First-principles data

Within HISS+SOC, AlSiTe3 (#162) (with the lattice vectors of InSiTe3) is found to have a calculated band gap of 1.82 eV.